rev-vdW-DF2 run on butanal adsorbed on Mo(110), with half a layer of O in threefold hollows (2×1), coverage 0.89 per nm², intact finished: shortest bond from adsorbate O to surface Mo = 2.06 Å